Σ17(410) grain boundary in Cu with a vacancy at the loose site
functional: PET-MAD (a learned potential)
segregation energy per defect: 0.0959 eV
excess volume: 0.757 Å

copper Σ5(310) boundary with an interstitial sulfur impurity at site #1
functional: PET-MAD (a learned potential)
segregation energy per defect: -0.522 eV
excess volume: 0.872 Å

a Σ19(116) grain boundary in Cu, second form, with C in hole 3 and C for its roomy atom and its tight atom taken out
functional: r2SCAN
segregation energy per defect: -1.27 eV
boundary energy: -0.24 J/m²
excess volume: 0.687 Å
specific resistance: 0.3759 fΩ m²

a (11-22) grain boundary in Ru with S in hole 2 and S for its tight atom
functional: PET-MAD (a learned potential)
segregation energy per defect: -0.464 eV
excess volume: 1.33 Å

C-doped Ru (11-23) GB (interstitial site 2)
functional: PET-MAD (a learned potential)
segregation energy per defect: -1.20 eV
excess volume: 0.404 Å

Σ7 (0001) twist grain boundary in Ru with vacancies at both its most open site and its most crowded site
functional: r2SCAN
segregation energy per defect: -1.06 eV
boundary energy: 2.44 J/m²
excess volume: 0.527 Å
specific resistance: 0.7215 fΩ m²

Σ13(510) GB in W with B_i (site 1) + Si_W (roomy site)
functional: PET-MAD (a learned potential, grain ang: 16, relaxed ang: 12)
segregation energy per defect: -1.64 eV
excess volume: 1.03 Å

W Σ13(510) GB with segregated P (interstitial site 1) and a host vacancy (loose site)
functional: PET-MAD (a learned potential)
segregation energy per defect: -2.30 eV
excess volume: 1.16 Å

Σ27(552) grain boundary in Mo with S for its roomy atom and O for its tight atom
functional: PET-MAD (a learned potential)
segregation energy per defect: -1.37 eV
excess volume: 0.895 Å

Σ13(320) boundary in molybdenum decorated with sulfur at interstitial void 1
functional: PET-MAD (a learned potential)
segregation energy per defect: -2.08 eV
excess volume: 0.418 Å

a Σ7(123) grain boundary in Mo, second form, with C in hole 2
functional: r2SCAN
segregation energy per defect: -1.89 eV
excess volume: 0.365 Å
specific resistance: 0.8324 fΩ m²

a (20-21) grain boundary in Ru with O in hole 1 and O in hole 3 and O for its roomy atom
functional: PET-MAD (a learned potential)
segregation energy per defect: -1.34 eV
boundary energy: -1.85 J/m²
excess volume: 1.31 Å

Σ19(331) grain boundary in Cu with substitutional P at the loose site (2-fold supercell)
functional: r2SCAN
segregation energy per defect: -0.395 eV
boundary energy: 0.689 J/m²
excess volume: 0.671 Å
specific resistance: 0.4511 fΩ m²

ruthenium (11-22) grain boundary containing interstitial sulfur (site 2) and interstitial carbon (site 3)
functional: PET-MAD (a learned potential)
segregation energy per defect: -0.519 eV
boundary energy: -0.167 J/m²
excess volume: 0.751 Å

a Σ3(111) grain boundary in Cu, second form, with O in hole 1
functional: PET-MAD (a learned potential)
segregation energy per defect: -0.356 eV
boundary energy: -0.934 J/m²
excess volume: 0.687 Å

Σ5(310) grain boundary in Mo with C at interstitial site 1, S at interstitial site 2 and substitutional C at the tight site
functional: PET-MAD (a learned potential)
segregation energy per defect: -1.38 eV
excess volume: 1.63 Å

(10-11) grain boundary in ruthenium where C occupies void 3 and O replaces the host atom at the compressed site
functional: PET-MAD (a learned potential)
segregation energy per defect: -0.648 eV
boundary energy: -1.18 J/m²
excess volume: 1.27 Å

Mo Σ7(123) GB with C and O interstitials at sites 1 and 3 respectively (2× supercell)
functional: PET-MAD (a learned potential)
segregation energy per defect: -1.69 eV
boundary energy: 0.286 J/m²
excess volume: 0.389 Å

Rh Σ11(113) GB + B_i (site 1) + B_i (site 2)
functional: r2SCAN
segregation energy per defect: -0.402 eV
boundary energy: -0.572 J/m²
excess volume: 1.08 Å
specific resistance: 0.7215 fΩ m²

Ir Σ11(113) GB + S_Ir (loose site, 3× cell)
functional: PET-MAD (a learned potential)
segregation energy per defect: -0.445 eV
excess volume: 0.551 Å

Σ9(114) tungsten grain boundary containing an interstitial chlorine impurity at position 1
functional: PET-MAD (a learned potential)
segregation energy per defect: -2.60 eV
boundary energy: 0.446 J/m²
excess volume: 0.830 Å

Σ5(210) grain boundary in rhodium with fluorine atoms occupying interstices 1 and 2
functional: PET-MAD (a learned potential)
segregation energy per defect: -2.06 eV
boundary energy: -2.71 J/m²
excess volume: 1.49 Å